Computed values

rev-vdW-DF2 gives Rh(111) with adsorbed CNC(CH3)NC a shortest bond from adsorbate C to surface Rh of 2.01 Å, a longest C-N bond length within the adsorbate of 1.34 Å, a C-C bond length within the adsorbate of 1.49 Å and a C-H bond length within the adsorbate of 1.10 Å.